First-principles data

According to r²SCAN+rVV10, GaCd$_{2}$CuTe$_{4}$ (I$\bar{4}$2m) has a V/N of 31 Å³/atom.
At the r²SCAN + spin-orbit coupling level, p-type transport in MgCaBaSbP (Cmc2$_{1}$) (remark: The undoped crystal's own electrons and holes change the coefficient by 10 μV/K or more up to 10¹⁸ per cm³ at 900 K, and the second set's often at heavier doping and lower temperature too. Those values hang on the gap, and on giving electrons and holes the same relaxation time. r2SCAN usually makes a gap too narrow. HSE06 gives these bands a gap of 1.19 eV) shows a peak thermoelectric power factor per relaxation time at 300 K of 7.0 ×10¹⁰ W/(m K² s), a peak thermoelectric power factor per relaxation time at 600 K of 16 ×10¹⁰ W/(m K² s) and a peak thermoelectric power factor per relaxation time at 900 K of 27 ×10¹⁰ W/(m K² s).
According to r²SCAN and r²SCAN+rVV10, Sb$_{3}$AsS$_{6}$ (Pmc2$_{1}$) (remark: signs depend on the cell's orientation) has a Pockels tensor component r$_{51}$ of -35.4 pm/V, a Pockels tensor component r$_{42}$ of 6.27 pm/V, a Pockels tensor component r$_{23}$ of 1.04 pm/V, a Pockels tensor component r$_{33}$ of 0.93 pm/V and a Pockels tensor component r$_{13}$ of -0.32 pm/V.
At the r²SCAN+rVV10 level, Cr$_{4}$SrSe$_{8}$ (R$\bar{3}$m) (temp. 300 K) shows a cubic anharmonic force as a percentage of the harmonic force at classical thermal displacements of 20, a percentage contribution of four-phonon processes to the scattering of heat-carrying phonons of 10 and a coherence contribution to lattice thermal conductivity in percent of 6.
According to r²SCAN + spin-orbit coupling, wurtzite AlSb (P63mc) (remark: The undoped crystal's own electrons and holes change the coefficient by 10 μV/K or more up to 10¹⁸ per cm³ at 900 K, and the second set's often at heavier doping and lower temperature too. Those values hang on the gap, and on giving electrons and holes the same relaxation time. r2SCAN usually makes a gap too narrow. HSE06 gives these bands a gap of 1.42 eV) has an undoped thermopower S at 900 K with relaxation time inversely proportional to the DOS of 474 μV/K.
According to r²SCAN + spin-orbit coupling, holes in Sr(OH)Cl (P63mc) (remark: The holes are so heavy that they may hop rather than move in bands, which the calculation assumes) has a Seebeck coefficient at 300 K and a carrier concentration of 1e+18 cm⁻³ of 880 μV/K, a Seebeck coefficient at 300 K and a carrier concentration of 1e+19 cm⁻³ of 681 μV/K, a Seebeck coefficient at 300 K and a carrier concentration of 1e+20 cm⁻³ of 483 μV/K and a Seebeck coefficient at 300 K and a carrier concentration of 1e+21 cm⁻³ of 286 μV/K.
According to HSE06 + spin-orbit coupling, n-type conduction in CaC$_{6}$ (R$\bar{3}$m) has a Seebeck coefficient at 600 K and a carrier concentration of 1e+18 cm⁻³ of -3 μV/K, a Seebeck coefficient at 600 K and a carrier concentration of 1e+19 cm⁻³ of -3 μV/K, a Seebeck coefficient at 600 K and a carrier concentration of 1e+20 cm⁻³ of -3 μV/K and a Seebeck coefficient at 600 K and a carrier concentration of 1e+21 cm⁻³ of -3 μV/K.
At the r²SCAN level, Sr2BiScO6 (P21/c) shows a phonon contribution to the Helmholtz free energy (T = 50 K) of 55 meV/atom, a phonon contribution to the Helmholtz free energy (T = 100 K) of 53 meV/atom, a phonon contribution to the Helmholtz free energy (T = 200 K) of 41 meV/atom, a phonon contribution to the Helmholtz free energy (T = 298 K) of 21 meV/atom, a phonon contribution to the Helmholtz free energy (T = 600 K) of -78 meV/atom and a phonon contribution to the Helmholtz free energy (T = 1000 K) of -267 meV/atom.